Relaxed structures from a DFT study of interstitial O near the interface of amorphous HfO2 on amorphous Al2O3

They can include metastable forms and reference structures, such as a clean host or a free molecule. Learned potentials proposed many of the starting structures, and made any amorphous part.

A periodic cell (Al52Hf40O159), relaxed in HSE06:
251
Lattice="11 0 0 0 11 0 0 0 23.3476" pbc="T T T"
Al 7.777 5.762 0.004
Al 3.314 7.178 0.015
O 0.745 4.543 0.143
Hf 0.043 6.58 0.219
Hf 1.173 9.515 0.329
Hf 4.673 2.31 0.414
O 2.386 0.192 0.521
O 9.664 3.1 0.506
O 3.753 5.463 0.516
O 7.152 7.291 0.634
Hf 8.158 1.858 0.794
Hf 8.081 8.983 1.041
Hf 4.509 10.015 0.961
O 10.06 8.255 1.124
O 1.729 7.62 1.173
O 4.416 7.814 1.342
O 8.583 0.007 1.477
O 7.451 4.992 1.591
O 0.965 1.959 1.661
O 6.317 9.847 1.755
O 5.039 3.746 1.946
Hf 5.341 5.813 1.853
O 4.392 1.13 1.973
O 10.174 5.673 2.016
Hf 0.051 3.791 2.126
O 0.836 9.877 2.341
O 7.045 1.76 2.605
O 3.393 9.911 2.615
Hf 2.299 0.695 2.714
O 1.631 4.425 3.018
Hf 2.881 7.972 3.061
Hf 10.637 8.332 3.133
O 8.43 9.027 3.15
Hf 8.42 5.283 3.332
O 3.893 6.255 3.341
Hf 7.358 10.875 3.353
O 9.525 3.496 3.518
O 6.586 6.443 3.506
Hf 5.264 2.581 3.625
O 1.149 7.195 3.729
O 3.452 1.773 4.085
O 9.41 6.974 4.2
O 7.065 3.955 4.326
O 8.954 0.558 4.448
O 1.22 0.798 4.411
O 4.497 4.188 4.56
Hf 2.601 5.071 4.583
O 6.292 9.701 4.653
Hf 7.48 7.957 4.778
O 3.219 8.483 4.942
Hf 8.369 2.487 5.01
O 10.717 9.108 4.996
O 6.442 1.52 5.112
Hf 10.715 0.062 5.465
O 1.839 3.433 5.492
Hf 5.766 5.515 5.519
O 7.778 6.011 5.704
O 5.724 7.505 5.817
Hf 2.596 1.54 6.009
Hf 4.643 9.213 6.006
O 4.161 0.183 6.063
O 10.091 5.076 6.122
O 1.393 5.983 6.08
Hf 10.597 7.124 6.07
O 10.297 2.037 6.192
O 8.427 8.676 6.324
O 3.872 5.575 6.613
O 4.254 2.703 6.801
O 1.409 10.941 6.783
O 8.127 3.136 6.869
Hf 0.636 4.013 6.992
Hf 5.622 1.192 7.158
O 0.956 8.123 7.313
O 6.3 4.938 7.421
Hf 8.435 5.087 7.443
O 9.892 10.569 7.371
O 7.674 0.777 7.523
Hf 2.558 6.844 7.729
O 5.852 10.082 7.723
O 1.686 2.373 7.789
O 9.601 6.935 7.846
O 3.747 8.561 7.832
Hf 7.92 9.79 7.857
Hf 9.384 1.739 8.06
Hf 4.641 4.14 8.205
Hf 0.631 9.867 8.293
O 10.052 3.764 8.379
O 1.65 5.063 8.394
O 3.93 0.727 8.667
O 5.875 2.532 8.75
O 7.256 8.009 8.984
O 0.11 0.775 9.219
O 3.996 5.895 9.208
Hf 4.382 9.853 9.37
O 8.377 5.412 9.511
Hf 2.19 1.489 9.558
O 2.174 10.172 9.693
O 8.701 10.16 9.726
O 3.34 3.34 9.789
O 1.895 7.098 9.868
Hf 9.325 7.31 9.884
O 6.171 8.338 9.898
O 10.93 8.685 9.909
O 9.012 2.133 10.026
Hf 2.144 5.118 10.34
O 5.842 0.01 10.475
Hf 9.521 4.064 10.478
Hf 5.202 2.179 10.617
O 0.643 3.736 10.661
O 5.582 4.357 10.696
Hf 4.884 6.679 10.854
O 3.869 8.528 10.921
O 10.395 6.025 11.015
Hf 10.212 0.58 11.091
O 3.589 1.222 11.17
Hf 1.567 8.698 11.209
Hf 7.341 9.881 11.231
O 1.225 1.359 11.453
O 8.407 8.025 11.503
O 3.342 5.89 11.931
O 8.349 0.368 12.051
O 8.341 4.183 12.12
O 6.395 6.331 12.114
Al 6.558 4.421 12.188
O 10.976 10.058 12.165
Al 0.719 2.959 12.285
O 10.173 2.07 12.533
O 5.976 2.568 12.474
Al 2.708 1.131 12.687
O 1.223 7.282 12.691
Al 10.768 6.198 12.754
Al 7.59 7.339 13.006
O 0.522 4.63 13.093
O 6.867 9.116 13.058
O 2.201 10.419 13.15
O 2.199 2.834 13.283
Al 8.558 1.294 13.535
O 9.124 6.285 13.533
O 4.249 0.698 13.629
Al 2.872 6.614 13.58
O 3.653 8.215 13.912
Al 0.423 10.517 13.917
Al 5.595 1.735 14.008
O 6.712 4.538 13.987
Al 8.478 4.518 14.083
Al 3.638 10.043 14.235
O 6.981 0.669 14.338
O 4.475 5.886 14.416
O 9.673 0.283 14.514
O 8.782 2.777 14.49
Al 1.544 4.082 14.629
Al 6.862 9.898 14.641
O 6.848 7.294 14.766
O 0.911 1.149 14.858
O 2.027 5.821 14.987
Al 4.997 7.572 14.967
O 0.351 9.19 14.969
Al 10.371 2.137 15.178
Al 5.447 4.639 15.167
O 5.234 9.555 15.272
O 5.244 2.818 15.417
O 10.927 3.847 15.43
O 8.222 9.311 15.641
O 3.142 10.835 15.76
O 2.447 3.184 15.923
O 8.509 5.151 15.851
Al 2.258 1.349 15.996
Al 8.212 7.485 15.958
O 9.941 7.124 16.286
Al 9.302 10.669 16.268
Al 10.264 5.232 16.481
Al 0.12 8.447 16.461
O 4.327 7.356 16.603
O 9.935 1.429 16.702
Al 2.329 6.282 16.751
O 5.884 4.956 16.894
Al 4.356 10.331 17.001
Al 5.56 2.387 17.171
O 1.667 7.905 17.182
O 0.781 5.539 17.325
O 7.27 2.924 17.425
Al 7.649 4.735 17.36
O 10.417 9.836 17.422
O 8.025 0.153 17.55
O 5.397 0.701 17.471
O 7.339 7.221 17.497
O 2.557 1.572 17.705
Al 8.593 1.813 17.681
Al 2.577 3.404 17.724
O 3.229 5.17 17.819
Al 5.586 7.638 17.785
O 9.658 4.467 18.028
O 5.506 9.346 17.99
O 2.965 10.104 18.188
O 4.447 3.184 18.402
Al 4.915 4.998 18.44
Al 6.784 10.432 18.583
Al 2.113 8.696 18.676
O 1.225 3.561 18.921
Al 0.232 5.05 19.004
O 7.633 5.216 19.091
Al 10.678 10.457 19.102
Al 2.692 0.546 19.224
O 5.256 6.615 19.152
O 9.157 2.185 19.256
Al 7.988 7.098 19.257
O 7.602 9.021 19.431
O 0.866 0.682 19.495
O 9.676 7.041 19.557
O 0.632 9.055 19.583
Al 8.846 3.975 19.663
O 1.113 6.319 19.937
O 3.02 7.993 19.981
O 6.698 0.534 20.087
Al 1.006 2.334 20.176
O 2.761 2.025 20.272
O 5.358 4.485 20.268
O 9.466 10.853 20.324
Al 3.975 3.258 20.374
Al 0.009 7.639 20.43
O 3.775 10.694 20.527
Al 8.257 1.368 20.561
O 10.334 4.317 20.572
Al 2.68 6.366 20.779
O 7.208 7.111 20.942
O 7.875 3.157 20.951
Al 5.717 6.159 20.957
O 2.977 4.582 21.104
Al 7.237 8.85 21.133
Al 3.973 8.95 21.149
Al 5.275 0.366 21.239
O 5.06 2.314 21.434
O 5.651 9.452 21.539
Al 6.376 3.565 21.66
O 4.312 7.013 21.711
O 0.474 2.438 21.89
Al 9.565 10.662 22.06
O 0.113 8.142 22.154
O 8.489 1.034 22.306
Al 10.377 3.898 22.348
O 6.4 5.183 22.4
O 1.934 6.376 22.428
O 8.397 9.359 22.387
O 9.433 5.574 22.732
O 3.124 8.998 22.799
Al 2.499 4.593 22.88
O 0.075 10.978 22.864
O 5.141 0.434 23.015
O 2.805 2.831 23.216
Al 1.327 1.58 23.266
O 6.607 2.766 23.307

A periodic cell (Al52Hf40O159, charge -1, net moment 1 μB), relaxed in HSE06:
251
Lattice="11 0 0 0 11 0 0 0 23.3476" pbc="T T T"
Al 7.769 5.747 0.002
Al 3.306 7.19 0.012
O 0.752 4.543 0.141
Hf 0.035 6.579 0.236
Hf 1.177 9.536 0.329
Hf 4.697 2.314 0.416
O 2.391 0.204 0.497
O 9.67 3.086 0.499
O 3.758 5.483 0.513
O 7.11 7.271 0.632
Hf 8.161 1.848 0.784
Hf 4.505 10.025 0.957
O 10.021 8.235 1.134
Hf 8.045 8.97 1.069
O 1.723 7.638 1.157
O 4.409 7.845 1.33
O 8.576 10.991 1.456
O 7.456 4.986 1.593
O 0.997 1.978 1.663
O 6.295 9.849 1.798
O 5.045 3.773 1.939
Hf 5.341 5.843 1.865
O 4.377 1.146 1.963
O 10.173 5.653 2.006
Hf 0.062 3.798 2.154
O 0.819 9.901 2.319
O 7.016 1.758 2.546
O 3.373 9.944 2.596
Hf 2.344 0.753 2.729
O 1.616 4.447 3.066
Hf 2.877 8.006 3.064
Hf 10.624 8.376 3.132
O 8.417 9.037 3.157
Hf 8.416 5.259 3.338
O 3.873 6.281 3.306
Hf 7.363 10.913 3.38
O 9.529 3.477 3.517
O 6.592 6.459 3.509
Hf 5.305 2.648 3.641
O 1.148 7.247 3.716
O 3.502 1.832 4.11
O 9.403 6.963 4.178
O 7.091 3.948 4.337
O 8.99 0.58 4.418
O 1.274 0.877 4.42
O 4.527 4.242 4.613
Hf 2.624 5.139 4.625
O 6.374 9.734 4.747
Hf 7.469 7.929 4.758
O 3.264 8.566 4.919
O 6.459 1.521 5.044
O 10.732 9.17 4.962
Hf 8.383 2.491 5.067
Hf 10.771 0.116 5.448
O 1.909 3.495 5.547
Hf 5.718 5.54 5.695
O 7.746 6.022 5.769
O 5.766 7.567 5.879
O 4.208 0.252 6.074
Hf 2.652 1.617 6.07
O 10.056 5.03 6.079
O 1.329 6.024 6.052
Hf 10.548 7.141 6.052
Hf 4.656 9.261 6.056
O 10.279 2.064 6.19
O 8.576 8.562 6.274
O 3.807 5.872 6.474
O 1.447 0.009 6.771
O 8.088 3.178 6.912
O 4.389 2.812 7.01
Hf 0.632 4.077 7.005
Hf 5.657 1.215 7.195
O 7.739 0.829 7.251
O 0.931 8.2 7.286
O 9.945 10.594 7.345
Hf 8.453 5.083 7.484
O 6.275 5.01 7.578
Hf 7.968 9.844 7.615
Hf 2.524 6.922 7.694
O 5.91 10.113 7.724
O 1.68 2.417 7.786
O 9.722 6.797 7.85
O 3.708 8.66 7.861
Hf 9.386 1.733 8.069
Hf 0.691 9.942 8.31
O 10.077 3.743 8.406
O 1.531 5.248 8.391
O 3.898 0.735 8.664
Hf 4.883 4.01 8.677
O 6.008 2.315 8.949
O 0.088 0.876 9.248
O 8.161 8.689 9.196
O 4.087 5.914 9.343
Hf 4.314 9.876 9.459
Hf 2.251 1.645 9.585
O 8.43 5.415 9.558
O 8.624 10.753 9.609
O 3.165 3.525 9.714
O 2.138 10.293 9.742
Hf 9.493 7.244 9.844
O 2.004 7.262 9.879
O 10.908 8.795 9.907
O 8.83 2.18 9.98
O 5.793 8.443 10.092
Hf 2.098 5.232 10.327
Hf 9.594 3.986 10.534
O 5.863 10.899 10.509
O 0.729 3.714 10.585
O 5.66 3.974 10.797
Hf 5.645 1.85 10.91
Hf 4.641 7.055 10.918
O 10.601 5.971 11.008
Hf 7.385 9.613 10.996
Hf 10.155 0.702 11.108
O 3.75 1.486 11.222
O 3.586 8.815 11.185
Hf 1.493 8.85 11.312
O 1.314 1.371 11.502
O 8.518 7.88 11.527
O 8.31 0.267 11.986
O 3.204 5.946 11.993
O 6.254 6.426 12.028
O 8.319 4.346 12.093
Al 6.586 4.666 12.094
O 10.162 2.413 12.191
Al 0.831 3.032 12.227
O 10.932 10.153 12.17
Al 2.744 1.163 12.675
O 6.473 2.108 12.734
Al 10.754 6.211 12.769
O 1.109 7.402 12.803
O 6.878 9.075 12.949
Al 7.56 7.334 12.961
O 0.598 4.674 13.083
O 2.138 10.421 13.184
O 2.233 2.851 13.326
Al 8.162 1.251 13.473
O 4.24 0.63 13.615
O 9.1 6.28 13.571
Al 2.742 6.608 13.608
O 6.625 4.552 13.888
Al 0.336 10.62 13.9
Al 8.415 4.503 14.023
O 3.55 8.178 13.971
Al 5.596 1.547 14.184
Al 3.584 10.004 14.239
O 9.602 0.42 14.305
O 8.688 2.757 14.354
O 4.402 5.851 14.454
O 6.928 0.462 14.572
Al 1.505 4.063 14.638
Al 6.846 9.684 14.623
O 6.779 7.312 14.728
O 0.861 1.194 14.811
O 1.956 5.813 15.035
Al 4.908 7.524 14.992
Al 10.237 2.097 15.055
Al 5.401 4.597 15.133
O 0.007 9.503 15.184
O 5.177 9.473 15.26
O 5.218 2.783 15.418
O 10.84 3.818 15.365
O 8.274 9.187 15.565
O 8.44 5.156 15.815
O 3.096 10.833 15.752
Al 8.211 7.36 15.895
Al 2.182 1.345 15.997
O 2.389 3.181 15.952
Al 9.423 10.539 16.114
O 9.957 7.061 16.248
Al 10.242 5.182 16.451
Al 0.04 8.433 16.538
O 9.899 1.339 16.594
O 4.292 7.317 16.646
Al 2.284 6.253 16.779
O 5.855 4.888 16.876
Al 4.333 10.316 16.99
Al 5.537 2.381 17.183
O 1.621 7.898 17.166
Al 7.631 4.673 17.341
O 0.74 5.497 17.339
O 5.325 0.704 17.423
O 7.27 2.86 17.394
O 8.007 0.045 17.487
O 7.336 7.177 17.464
O 10.329 9.759 17.54
Al 8.569 1.685 17.617
O 2.486 1.551 17.71
Al 2.532 3.384 17.748
Al 5.591 7.62 17.78
O 3.193 5.154 17.855
O 9.61 4.412 17.979
O 5.505 9.332 17.974
O 2.944 10.08 18.178
O 4.414 3.165 18.406
Al 4.893 4.982 18.434
Al 6.832 10.347 18.572
Al 2.096 8.674 18.675
O 1.178 3.544 18.939
Al 0.176 5.04 19.017
O 7.614 5.164 19.069
O 5.277 6.593 19.145
Al 2.674 0.522 19.222
O 9.144 2.097 19.195
Al 7.99 7.036 19.238
Al 10.656 10.413 19.155
O 7.614 8.944 19.428
O 0.849 0.644 19.529
O 9.695 6.954 19.512
Al 8.819 3.888 19.611
O 0.638 9.017 19.62
O 1.103 6.283 19.948
O 3.027 7.959 19.954
O 6.694 0.471 20.055
Al 0.991 2.307 20.183
O 2.747 2.008 20.263
O 5.341 4.467 20.258
Al 3.962 3.239 20.374
Al 10.992 7.594 20.438
O 9.439 10.801 20.358
Al 8.246 1.311 20.532
O 3.768 10.672 20.514
O 10.278 4.27 20.557
Al 2.676 6.345 20.776
O 7.832 3.084 20.876
O 7.226 7.064 20.939
Al 5.718 6.134 20.953
O 2.973 4.566 21.108
Al 7.236 8.802 21.135
Al 3.97 8.925 21.133
Al 5.276 0.338 21.223
O 5.058 2.284 21.411
O 5.65 9.423 21.514
Al 6.373 3.537 21.631
O 4.315 7.002 21.699
O 0.484 2.438 21.897
Al 9.531 10.637 22.098
O 0.069 8.113 22.152
O 8.463 1.02 22.292
Al 10.376 3.896 22.353
O 6.411 5.152 22.376
O 1.936 6.381 22.422
O 8.362 9.333 22.407
O 9.429 5.563 22.729
O 3.121 8.999 22.777
Al 2.506 4.603 22.887
O 0.052 10.967 22.868
O 5.162 0.424 23.005
O 2.83 2.843 23.216
Al 1.351 1.604 23.273
O 6.618 2.765 23.28

A periodic cell (Al52Hf40O159, charge -2), relaxed in HSE06:
251
Lattice="11 0 0 0 11 0 0 0 23.3476" pbc="T T T"
Al 7.772 5.745 0.021
Al 3.31 7.198 0.024
O 0.757 4.549 0.143
Hf 0.037 6.586 0.25
Hf 1.179 9.548 0.334
Hf 4.707 2.317 0.423
O 2.391 0.213 0.488
O 9.673 3.088 0.499
O 3.767 5.491 0.517
O 7.112 7.274 0.635
Hf 8.165 1.844 0.783
Hf 4.506 10.035 0.969
O 10.018 8.237 1.137
Hf 8.043 8.977 1.083
O 1.726 7.649 1.159
O 4.414 7.85 1.342
O 8.587 10.991 1.443
O 7.456 4.991 1.613
O 1.004 1.99 1.663
O 6.296 9.86 1.803
O 5.047 3.772 1.944
Hf 5.346 5.848 1.887
O 4.37 1.137 1.955
O 10.173 5.653 2.009
Hf 0.059 3.804 2.165
O 0.801 9.928 2.308
O 6.995 1.747 2.511
O 3.354 9.944 2.594
Hf 2.342 0.762 2.739
O 1.612 4.456 3.075
Hf 2.885 8.005 3.085
Hf 10.62 8.407 3.14
O 8.418 9.047 3.167
O 3.87 6.272 3.31
Hf 8.414 5.262 3.372
Hf 7.359 10.924 3.406
O 9.531 3.474 3.521
O 6.594 6.464 3.526
Hf 5.323 2.646 3.649
O 1.143 7.275 3.716
O 3.521 1.829 4.112
O 9.41 6.971 4.179
O 7.096 3.933 4.346
O 9.011 0.594 4.396
O 1.283 0.887 4.424
O 4.54 4.238 4.62
Hf 2.632 5.12 4.646
O 6.371 9.72 4.74
Hf 7.492 7.941 4.8
O 3.292 8.562 4.927
O 6.493 1.486 5.003
O 10.732 9.188 4.96
Hf 8.403 2.485 5.096
Hf 10.776 0.132 5.461
O 1.915 3.477 5.549
Hf 5.725 5.54 5.706
O 7.76 6.003 5.761
O 5.789 7.561 5.906
O 10.046 4.989 6.048
O 1.322 6.01 6.046
Hf 10.55 7.132 6.048
O 4.238 0.24 6.067
Hf 2.683 1.612 6.093
Hf 4.68 9.252 6.086
O 10.263 2.055 6.221
O 8.603 8.549 6.313
O 3.805 5.88 6.463
O 1.469 0.006 6.768
O 8.057 3.156 6.935
O 4.41 2.794 7.011
Hf 0.616 4.052 7.009
O 7.738 0.788 7.236
Hf 5.679 1.179 7.218
O 0.938 8.202 7.268
O 9.97 10.578 7.327
Hf 8.461 5.058 7.489
O 6.273 5.005 7.581
Hf 2.514 6.92 7.695
Hf 8.027 9.805 7.749
O 5.928 10.093 7.746
O 1.697 2.415 7.785
O 9.779 6.734 7.843
O 3.705 8.652 7.873
Hf 9.338 1.691 8.127
Hf 0.687 9.946 8.303
O 10.077 3.731 8.402
O 1.54 5.23 8.381
O 3.89 0.72 8.646
Hf 4.895 3.994 8.693
O 6.014 2.296 8.954
O 7.989 8.425 9.147
O 0.087 0.895 9.234
O 4.095 5.899 9.354
Hf 4.303 9.871 9.478
Hf 2.253 1.639 9.588
O 8.423 5.394 9.554
O 8.698 10.725 9.578
O 3.169 3.518 9.716
O 2.125 10.292 9.748
Hf 9.457 7.236 9.818
O 2.008 7.251 9.866
O 10.898 8.772 9.873
O 8.778 2.256 9.994
O 5.744 8.454 10.127
Hf 2.096 5.22 10.319
Hf 9.6 3.996 10.54
O 5.873 10.889 10.485
O 0.73 3.712 10.587
O 5.676 3.96 10.797
Hf 5.698 1.827 10.918
Hf 4.623 7.054 10.928
Hf 7.427 9.598 10.911
Hf 10.051 0.66 11.046
O 10.595 5.975 11.006
O 3.793 1.478 11.214
O 3.546 8.809 11.203
Hf 1.46 8.847 11.294
O 1.344 1.377 11.49
O 8.566 7.914 11.548
O 8.261 0.269 11.987
O 3.185 5.938 12.002
O 6.259 6.431 12.019
O 8.326 4.364 12.11
Al 6.593 4.672 12.091
O 10.917 10.164 12.147
O 10.147 2.374 12.174
Al 0.813 3.001 12.217
Al 2.757 1.173 12.655
O 6.482 2.128 12.757
Al 10.737 6.21 12.758
O 1.096 7.402 12.807
Al 7.56 7.363 12.942
O 6.871 9.084 12.921
O 0.561 4.658 13.087
O 2.129 10.44 13.188
O 2.226 2.856 13.322
Al 8.16 1.263 13.467
O 4.24 0.639 13.62
O 9.091 6.298 13.584
Al 2.718 6.623 13.603
O 6.621 4.565 13.891
Al 0.328 10.638 13.873
Al 8.412 4.516 14.018
O 3.533 8.186 13.982
Al 5.598 1.551 14.191
Al 3.572 10.014 14.233
O 9.594 0.426 14.303
O 8.688 2.77 14.359
O 4.393 5.86 14.461
O 6.93 0.467 14.579
Al 1.494 4.062 14.624
Al 6.845 9.686 14.592
O 6.77 7.328 14.723
O 0.85 1.206 14.812
O 1.942 5.815 15.031
Al 4.902 7.534 14.988
Al 10.232 2.106 15.053
Al 5.396 4.606 15.129
O 0.005 9.519 15.171
O 5.174 9.484 15.255
O 5.215 2.793 15.421
O 10.84 3.821 15.382
O 8.272 9.193 15.552
O 8.438 5.167 15.819
O 3.09 10.839 15.752
O 2.387 3.19 15.948
Al 8.212 7.364 15.877
Al 2.178 1.353 15.988
Al 9.425 10.545 16.091
O 9.959 7.071 16.246
Al 10.241 5.19 16.451
Al 0.041 8.446 16.522
O 9.893 1.343 16.59
O 4.295 7.33 16.648
Al 2.274 6.255 16.772
O 5.853 4.894 16.877
Al 4.338 10.318 16.977
Al 5.533 2.389 17.181
O 1.62 7.905 17.158
Al 7.628 4.681 17.34
O 0.735 5.508 17.347
O 5.312 0.716 17.418
O 7.267 2.866 17.398
O 8.003 0.049 17.489
O 7.342 7.183 17.459
O 10.33 9.768 17.529
Al 8.565 1.686 17.613
O 2.477 1.558 17.706
Al 2.526 3.391 17.743
O 3.189 5.162 17.848
Al 5.598 7.627 17.775
O 9.609 4.416 17.981
O 5.511 9.339 17.973
O 2.949 10.082 18.175
O 4.409 3.174 18.406
Al 4.888 4.991 18.43
Al 6.84 10.344 18.575
Al 2.097 8.677 18.67
O 1.176 3.552 18.941
Al 0.171 5.05 19.022
O 7.614 5.169 19.068
O 5.277 6.601 19.141
Al 10.655 10.417 19.148
Al 2.675 0.527 19.215
O 9.148 2.097 19.19
Al 7.996 7.038 19.233
O 7.626 8.945 19.428
O 0.849 0.646 19.528
O 9.702 6.947 19.511
Al 8.819 3.889 19.607
O 0.634 9.018 19.612
O 1.105 6.285 19.956
O 3.023 7.965 19.956
O 6.694 0.472 20.051
Al 0.993 2.311 20.183
O 2.748 2.012 20.258
O 5.339 4.474 20.258
Al 3.962 3.245 20.373
Al 10.994 7.597 20.44
O 9.44 10.8 20.356
Al 8.247 1.312 20.526
O 3.767 10.677 20.513
O 10.274 4.271 20.561
Al 2.679 6.351 20.783
O 7.824 3.083 20.86
O 7.229 7.068 20.931
Al 5.723 6.139 20.953
O 2.974 4.571 21.111
Al 7.24 8.804 21.135
Al 3.971 8.929 21.134
Al 5.276 0.341 21.221
O 5.059 2.287 21.405
O 5.653 9.427 21.498
Al 6.375 3.541 21.63
O 4.32 7.006 21.697
O 0.493 2.445 21.898
Al 9.527 10.637 22.1
O 0.066 8.112 22.152
O 8.463 1.025 22.284
Al 10.381 3.904 22.36
O 6.424 5.156 22.372
O 1.943 6.388 22.429
O 8.359 9.335 22.41
O 9.431 5.565 22.736
O 3.132 9.004 22.781
Al 2.513 4.612 22.894
O 0.051 10.965 22.858
O 5.167 0.425 23.002
O 2.842 2.851 23.217
Al 1.362 1.618 23.276
O 6.624 2.769 23.272
